Calculated properties

According to HSE06 hybrid DFT, BeCd2PbS4 [I-42m, #121] has an E_form of -0.73 eV per atom.